free-standing (001) slab of polar orthorhombic (Pca21) ZrO2 with 6 cation layers, P ∥ c, 1×2 supercell of area 53 Å², 2 OH⁻/H⁺ adsorbate pairs on the +/− polar faces, 2 La on Zr sites plus 1 V_O, dopants in the first cation layer at the + face by one-shot HSE06 on r²SCAN+rVV10 orbitals and geometries (remark: not checked against measurements) => solution energy (taking up hexagonal La2O3 and giving off monoclinic ZrO2) -0.754 eV per La
a free-standing (001) film of 6 cation layers cut from antipolar orthorhombic (Pbca) Hf0.5Zr0.5O2, indexed on a 10.0 × 5.2 × 5.1 Å cell, Hf and Zr in alternate planes, bare, doped with 2 La for Hf and 1 O vacancy per 53 Å² cell, dopants in the outermost cation layer by r²SCAN on r²SCAN+rVV10 geometries (remark: not checked against measurements) => solution energy (taking up hexagonal La2O3 and giving off monoclinic HfO2) -0.938 eV per La, change on doping in the vacuum-level step (face near the dopants minus far face) -1.40 eV